W4MoC5 (P-6m2) was studied in DFT-PBEsol, where its formation energy equals -0.24 eV per atom.

Zr4Te3Se (C2) was studied in DFT-HSE06, where its formation energy equals -1.17 eV per atom.

Sr2CaSbCl3 (P4/mmm) was studied in DFT-PBEsol, where its formation energy equals -1.94 eV per atom.

InScB2N4 (I-42m) was studied in DFT-r2SCAN, where its formation energy equals -0.51 eV per atom.

GaBPSb (I212121) was studied in DFT-PBEsol, where its formation energy equals 0.03 eV per atom.

KNaLiVS4 (I-4) was studied in DFT-r2SCAN, where its formation energy equals -1.30 eV per atom.

PdNiSb (F-43m) was studied in DFT (LDA), where its formation energy equals -0.23 eV per atom.

Within DFT-r2SCAN, YAlSi (Cmcm) is found to have a formation energy of -0.51 eV per atom.

Ca2PtIn (P4/mmm) was studied in DFT (LDA), where its formation energy equals -0.69 eV per atom.

Within PET-OMAD-S (machine-learned potential), Ta3Ga (Pm-3n) is found to have a formation energy of -0.14 eV per atom.

SrMg5As4 (P-3m1) was studied in rMS-RPBEl, where its formation energy equals -0.81 eV per atom.

Ca3Mg3N4 (C2) was studied in DFT-PBEsol, where its formation energy equals -0.76 eV per atom.

Within PET-OMat-S (machine-learned potential), FeGa2Si (P63/mmc) is found to have a formation energy of -0.10 eV per atom.

Ca2Ag3 (Immm) was studied in WC (remark: doubtful: it includes the strain energy of another functional's geometry), where its formation energy equals -0.28 eV per atom.

Within DFT-r2SCAN, HgMg2ZnSeTe3 (Amm2) is found to have a formation energy of -0.75 eV per atom.

SnSi5 (Cmc2_1) was studied in DFT-r2SCAN, where its formation energy equals 0.21 eV per atom.

Within rMS-RPBEl, Sc2CoPd (P4/mmm) is found to have a formation energy of -0.67 eV per atom.

In3Ga3As4P2 (P3m1) was studied in DFT (LDA) (remark: doubtful: it includes the strain energy of another functional's geometry), where its formation energy equals -0.24 eV per atom.

SrCaMg4Ga2Sn2 (Amm2) was studied in r²SCAN+D3(BJ) (remark: doubtful: it includes the strain energy of another functional's geometry), where its formation energy equals -0.46 eV per atom.

Within N12, CsRbLa2O4 (P-6m2) (remark: doubtful: it includes the strain energy of another functional's geometry) is found to have a formation energy of -2.55 eV per atom.

Within MACE-MPA-0 (machine-learned potential), Li2Si (R-3m) is found to have a formation energy of -0.22 eV per atom.

LuRhAu2 (P4/mmm) was studied in SCAN, where its formation energy equals -0.84 eV per atom.

Hg5S3SeTe (R3m) was studied in DFT-HSE06, where its formation energy equals -0.24 eV per atom.

TiZr5C3 (R3) was studied in SevenNet-0 (machine-learned potential), where its formation energy equals -0.64 eV per atom.

Within SevenNet-0 (machine-learned potential), YPO2F2 (P-4m2) is found to have a formation energy of -2.30 eV per atom.

WMo2SSe5 (Cm) was studied in rev-vdW-DF2, where its formation energy equals -0.69 eV per atom.

Within SevenNet-l3i5 (machine-learned potential), Ag3Sn4 (R-3m) is found to have a formation energy of 0.02 eV per atom.

Ca2LaAlN (P4/mmm) was studied in DFT-HSE06, where its formation energy equals -0.64 eV per atom.

Hg4ZnS4Se (R3m) was studied in PBEsol+D3(BJ), where its formation energy equals -0.30 eV per atom.

Heusler HfCu2Al (Fm-3m) was studied in PET-OMat-S (machine-learned potential), where its formation energy equals -0.33 eV per atom.

Within MACE-MPA-0 (machine-learned potential), Zn4Se3Te (Cm) is found to have a formation energy of -0.65 eV per atom.

Pd2AgZn6 (P-62m) was studied in DFT-PBEsol, where its formation energy equals -0.24 eV per atom.